Simulation summary

r2SCAN+D3(BJ) run on VPtSe3Te [Pm] finished: magnetic moment = 0.17 μB/atom